rev-vdW-DF2 with spin-orbit coupling run on bilayer of GaSe-type Ga2SeTe (Te-Ga-Ga-Se from the bottom) on SnSe2 in AbC AbbA stacking, stacking sequence read from the bottom up, capital letters denote anions, lattice-matched by strain (remark: not checked against measurements; rough, as the gap is nearly or fully closed; a negative gap means that bands overlap) finished: calculated bandgap = -0.3 eV
HSE06 on r2SCAN+rVV10 geometries run on wurtzite AlN co-doped with Li (12.5% of cation sites) and Si (25% of cation sites), 0 GPa, Al30Si12Li6N48 quasirandom supercell, single configuration (remark: this method missed its lab check) finished: calculated bandgap (counting any defect levels) = 3.7 eV
HSE06 hybrid DFT run on monoclinic (P21/c) ZrO2 with Si on 3.12% of the cation sites and Sn on 3.12% of the cation sites, stress-free, one quasi-random Zr30SiSnO64 cell (remark: not checked against measurements) finished: calculated bandgap (counting any defect levels) = 5.3 eV
HSE06 on r2SCAN+rVV10 geometries run on cell of 16 MgO formula units in the NaCl structure with 1 Cd substituting for Mg, stress-free, space group Im-3m (remark: not checked against measurements) finished: calculated bandgap = 5.8 eV
HSE06 on r2SCAN+rVV10 geometries run on polar orthorhombic (Pca21) Hf0.5Zr0.5O2 with Eu on 12.5% of the cation sites and compensating vacancies on 3.12% of the O sites, stress-free, one quasi-random Hf14Zr14Eu4O62 cell (remark: not checked against measurements; 4f levels left out) finished: calculated bandgap (counting any defect levels) = 5.3 eV
HSE06 on r2SCAN+rVV10 geometries run on monoclinic P21/c Hf0.5Zr0.5O2 doped with 6.25% Sn on the cation sites, lattice-matched to the polar phase's (111) plane under -2% biaxial strain, own minimum-energy orientation, cation disorder from a single Hf15Zr15Sn2O64 SQS (remark: not checked against measurements; the monoclinic phase is strongly distorted) finished: calculated bandgap (counting any defect levels) = 5.8 eV
HSE06 on r2SCAN+rVV10 geometries run on 180°-rotated stack of CdI2-type monolayer ZnCl2 on monolayer HfS2 with AbC AcB registry, stacking sequence read from the bottom up, capital letters denote anions, lattice-matched by strain (remark: not checked against measurements) finished: calculated bandgap = 1.9 eV
r2SCAN meta-GGA run on Pca2₁ ZrO2 with 6.25% Na on cation sites, compensated by vacancies on 4.69% of O sites, 0 GPa, Zr30Na2O61 quasirandom supercell, single configuration (remark: not checked against measurements) finished: calculated bandgap (counting any defect levels) = 4.1 eV
HSE06 on r2SCAN+rVV10 geometries run on Sr-site co-doped Ruddlesden-Popper Sr4Ti3O10 (1 La + 1 Na per 2-formula-unit cell), most stable of the configurations tested, unstressed, P1 space group (remark: not checked against measurements; the Ruddlesden-Popper cell can't hold tilts that may lower it) finished: calculated bandgap = 3.5 eV
DFT (PBEsol) run on monolayer TaOBrI in the NbOI2 structure, Br on the upper side and I on the lower side, relaxed from a polar initial structure (remark: not checked against measurements; it has no polar well) finished: calculated bandgap = 0.9 eV
HSE06 on r2SCAN+rVV10 geometries run on polar Pca2₁ phase of Hf0.5Zr0.5O2 doped with C on 3.12% of anion sites and compensated by vacancies on 3.12% of O sites, 0 GPa, Hf16Zr16C2O60 quasirandom supercell, single configuration (remark: not checked against measurements) finished: calculated bandgap (counting any defect levels) = 3.4 eV
r2SCAN meta-GGA run on wurtzite Al0.67Sc0.33N co-doped with Mg (2.08% of cation sites) and Si (2.08% of cation sites), 0 GPa, Al30Sc16SiMgN48 quasirandom supercell, single configuration (remark: the same calculation in HSE06 missed its lab check) finished: calculated bandgap (counting any defect levels) = 3.8 eV
rev-vdW-DF2 run on AbC BcA stacking configuration of the parallel MgBr2-on-HfSe2 bilayer, stacking sequence read from the bottom up, capital letters denote anions, lattice-matched by strain (remark: not checked against measurements) finished: calculated bandgap = 0.6 eV
HSE06 on r2SCAN+rVV10 geometries run on a bilayer of PtSSe (Se-Pt-S from the bottom) on HfS2 in AbC BcA stacking, sites lettered from the bottom, anions in capitals, strained to a common lattice (remark: not checked against measurements) finished: calculated bandgap = 1.3 eV
r2SCAN+rVV10 run on Mg-Zr co-doped h-BN-like AlN (8.33% Mg, 8.33% Zr of cation sites), constrained to be planar, epitaxially strained to the (0001) plane of the wurtzite phase at +3% biaxial strain, single Al40Mg4Zr4N48 SQS (remark: the same calculation in HSE06 missed its lab check) finished: calculated bandgap (counting any defect levels) = 2.1 eV
r2SCAN+rVV10 run on zb-GaN:Zn,Ge with Zn on 12.5% and Ge on 12.5% of cation sites, 0 GPa, Ga36Zn6Ge6N48 quasirandom supercell, single configuration (remark: the same calculation in HSE06 missed its lab check) finished: calculated bandgap (counting any defect levels) = 1.5 eV
HSE06 on r2SCAN+rVV10 geometries run on polar orthorhombic ZrO2 (S.G. 29, Pca21), 1.56% O site vacancies, uncompensated, pseudomorphic to the polar phase's (111) plane biaxially strained by -2%, adopting its own minimum-energy orientation, Zr32O63 cell (remark: not checked against measurements) finished: calculated bandgap (counting any defect levels) = 2.4 eV
HSE06 on r2SCAN+rVV10 geometries run on (Ca, W)-codoped t-HfO2 (P42/nmc) with dopants on 3.12% and 3.12% of cation sites, respectively, 0 GPa, Hf30CaWO64 quasirandom supercell, single configuration (remark: not checked against measurements) finished: calculated bandgap (counting any defect levels) = 4.1 eV
DFT-LDA run on Gd:HfO2 in the antipolar Pbca phase, 6.25 cation% Gd, with compensating V_O on 1.56% of O sites, lattice-matched to the polar phase's (001) plane under -2% biaxial strain, own minimum-energy orientation, cation disorder from a single Hf30Gd2O63 SQS (remark: not checked against measurements; 4f levels left out) finished: calculated bandgap (counting any defect levels) = 3.9 eV
HSE06 on r2SCAN+rVV10 geometries run on polar orthorhombic (Pca21) Hf0.5Zr0.5O2 with N on 3.12% of the anion sites and compensating vacancies on 1.56% of the O sites, (001) film at 0% biaxial strain, one quasi-random Hf16Zr16O61N2 cell, uniform polarization reversal with the polar and spacer layers swapping roles finished: calculated bandgap (at the transition state) = 4.5 eV
HSE06 on r2SCAN+rVV10 geometries run on MgO (rock salt) with 2 of Mg substituted by Ge plus 2 Mg-site vacancies in 16 formula units, lowest-energy configuration found, relaxed to zero stress, space group P4mm (remark: not checked against measurements) finished: calculated bandgap = 4.9 eV
DFT-LDA run on P42/nmc tetragonal ZrO2 containing 6.25% tin on the metal sites, lattice-matched to the polar phase's (001) plane under 0% biaxial strain, own minimum-energy orientation, cation disorder from a single Zr30Sn2O64 SQS (remark: not checked against measurements) finished: calculated bandgap (counting any defect levels) = 4.0 eV
DFT-LDA run on zinc blende ZnS with Cd on 8.33% of the cation sites, stress-free, one quasi-random Zn44Cd4S48 cell (remark: the same calculation in HSE06 missed its lab check) finished: calculated bandgap (counting any defect levels) = 2.0 eV
HSE06 on r2SCAN+rVV10 geometries run on polar orthorhombic (Pca21) Hf0.25Zr0.75O2 with Gd on 6.25% of the cation sites and compensating vacancies on 1.56% of the O sites, stress-free, one quasi-random Zr23Hf7Gd2O63 cell, uniform polarization reversal through the tetragonal structure (remark: 4f levels left out) finished: calculated bandgap (at the transition state) = 5.2 eV